Calculated properties

r2SCAN+rVV10 gives a surface In atom (bonded to 4 O, and to F of the adsorbate; 1.4 Å below the adsorbate-free surface's top heavy atom) beside intact adsorbed SiF4 on amorphous InGaZnO4 surface at a coverage of 6.9 OH per nm² (adsorption density 0.86 nm⁻²) (remark: one small patch, and a learned potential made the glass; the surface is metastable, as it has a lower form; a bond of the surface opens) a shortest In–O bond of 2.01 angstrom, a largest bond length d(In–O) of 2.20 angstrom and an In–F(ads) bond length of 2.22 angstrom.
r2SCAN+rVV10 predicts that a surface In atom (bonded to 5 O, and to Cl of the adsorbate; 1.0 Å below the adsorbate-free surface's top heavy atom; one of 2 alike) beside reacted SiMe3Cl (split into C3H9Si (on O) and Cl (on In)) on bare bixbyite In2O3(111) (coverage 0.56 per nm²) (remark: other products may be lower) has a shortest In–O bond of 2.11 angstrom, a largest bond length d(In–O) of 2.30 angstrom and an In–Cl(ads) bond length of 2.67 angstrom.